| Formula | Space group | Case | Functional | Result |
|---|---|---|---|---|
| CuGeO3 | P21/c | +1.5% biaxial strain in the (001) plane | BEEF-vdW | density of states within about 0.4 eV of the Fermi level 0.476 states/eV per atom |
| Ni4Cu5Sn3 | P3m1 | +1% (11-20) biaxial strain | r2SCAN meta-GGA | density of states within about 0.4 eV of the Fermi level 0.455 states/eV per atom; energy relative to the unstrained cell 1.877 meV/atom; mean in-plane stress, positive in tension 2.238 GPa |
| Ta11Mo | Immm | - | HSE12s | density of states within about 0.4 eV of the Fermi level 0.997 states/eV per atom |
| ZnCu2Al2Se6 | P1 | - | r2SCAN meta-GGA | density of states within about 0.4 eV of the Fermi level 0.468 states/eV per atom |
| La3Pd4Hg4 | Immm | - | r2SCAN meta-GGA | density of states within about 0.4 eV of the Fermi level 0.523 states/eV per atom; shear modulus (Hill average) 17.30 GPa; Young's modulus (Hill average) 48.60 GPa; Poisson's ratio (Hill average) 0.405; longitudinal speed of sound in a polycrystal 3.186 km/s; transverse speed of sound in a polycrystal 1.273 km/s |
| Pb3GeSn2 | P3m1 | - | vdW-DF2 | density of states within about 0.4 eV of the Fermi level 0.293 states/eV per atom |
| CrV2MoN4 | P-3m1 | P-3m1 site ordering, fraction of unlike pairs = 9% | DFT (PBEsol) | density of states within about 0.4 eV of the Fermi level 0.459 states/eV per atom; energy relative to the P3m1 order with 9% unlike pairs -0.981 meV/atom |
| HfRh | Pmma | - | HSE06 hybrid DFT | density of states within about 0.4 eV of the Fermi level 0.515 states/eV per atom |
| Pb3Si13 | R3m | under 2 GPa pressure | r2SCAN meta-GGA | density of states within about 0.4 eV of the Fermi level 0.129 states/eV per atom |
| Mg2Pd5Ag3Au2 | Cm | at 7.5 GPa | TM | density of states within about 0.4 eV of the Fermi level 0.354 states/eV per atom |
| BaCu3O4 | Pm-3n | - | BEEF-vdW | density of states within about 0.4 eV of the Fermi level 0.619 states/eV per atom |
| TiTa2WS8 | P2/m | - | HSE06+D3(BJ) | density of states within about 0.4 eV of the Fermi level 0.346 states/eV per atom |
| Si2SbTe2Se | Pm | at the lattice parameters of Ge2SbTe2Se | rVV10 | density of states within about 0.4 eV of the Fermi level 0.253 states/eV per atom |
| CaCu4As2 | P4_2/mnm | - | OFR2 | density of states within about 0.4 eV of the Fermi level 0.228 states/eV per atom |
| YNiS3 | Pnma | -3% biaxial strain in the (001) plane | DFT (PBEsol) | density of states within about 0.4 eV of the Fermi level 0.515 states/eV per atom; energy relative to the unstrained cell 1.394 meV/atom; mean in-plane stress, positive in tension -0.293 GPa |
| CoAl6Ge2 | P-62m | P-62m order with 42% unlike pairs | LAK | density of states within about 0.4 eV of the Fermi level 0.350 states/eV per atom |
| TaMoV2GeSi | Pm | at the lattice parameters of ZrTaV2GeSi | r2SCAN meta-GGA | density of states within about 0.4 eV of the Fermi level 0.658 states/eV per atom |
| VSn2 | Fddd | - | r2SCAN meta-GGA | density of states within about 0.4 eV of the Fermi level 0.645 states/eV per atom; energy relative to the P6422 structure -181.7 meV/atom |
| C4N5S3 | P-1 | - | DFT-LDA | density of states within about 0.4 eV of the Fermi level 0.184 states/eV per atom |
| MnCdAl2 | I4/mmm | - | DFT (PBEsol) | density of states within about 0.4 eV of the Fermi level 0.351 states/eV per atom; largest spin moment on one atom 2.475 μB; magnetocrystalline anisotropy (positive for an easy axis) -0.050 meV/atom; magnetocrystalline anisotropy per volume (positive for an easy axis) -0.523 MJ/m³; orbital moment of the most magnetic element 0.022 μB |
| Cs2FeF6 | P-3m1 | spins ferromagnetic | DFT (PBEsol) | density of states within about 0.4 eV of the Fermi level 0.432 states/eV per atom; spin polarisation near the Fermi level 43.59 %; largest spin moment on one atom 3.282 μB |
| Ru6CoSi7 | P4/mmm | - | DFT (PBEsol) | density of states within about 0.4 eV of the Fermi level 0.251 states/eV per atom; shear modulus (Hill average) 106.5 GPa; Young's modulus (Hill average) 282.4 GPa; elastic constant C11 501.2 GPa; elastic constant C12 159.5 GPa; elastic constant C13 149.1 GPa |
| R-phase NiTi | P-3 | -2% (0001) biaxial strain | HSE06 hybrid DFT | density of states within about 0.4 eV of the Fermi level 0.669 states/eV per atom |
| LiZrPdAl | P4/nmm | - | DFT (PBEsol) | density of states within about 0.4 eV of the Fermi level 0.380 states/eV per atom; energy relative to the F-43m order 176.3 meV/atom |